First-principles data

* aluminium arsenide in F4̄3m, no. 216, Al vacancy at the As-core 30° Shockley partial, Burgers vector 1/6⟨112⟩, line along ⟨110⟩, glide plane (111), core structure: glide set, with its core atoms paired along the line, one defect per 16.1 Å of line: r²SCAN (remark: not checked against measurements) bulk defect level (+3/+1) above E_v 0.27 eV, bulk defect level (+1/0) above E_v 0.34 eV, bulk defect level (0/-1) above E_v 0.56 eV, bulk defect level (-1/-2) above E_v 0.85 eV, bulk defect level (-2/-3) above E_v 1.19 eV
* carborundum in F4̄3m, no. 216, V_C at an undissociated perfect screw dislocation, Burgers vector 1/2⟨110⟩, line along ⟨110⟩, core structure: glide set, reconstructed with a double period, one defect per 12.3 Å of line: HSE06 on r2SCAN geometries (remark: not checked against measurements) bulk defect level (+1/0) above E_v 1.82 eV
* elemental silicon in Fd3̄m, no. 227, Ta dopant on the Si lattice site at the positive (interstitial) Frank partial, Burgers vector 1/3⟨111⟩, line along ⟨110⟩, fault plane (111), core structure: 5/7 ring, with every atom fourfold, one defect per 15.4 Å of line: r²SCAN (remark: not checked against measurements) bulk defect level (+1/0) above E_v 0.15 eV, bulk defect level (0/-1) above E_v 0.51 eV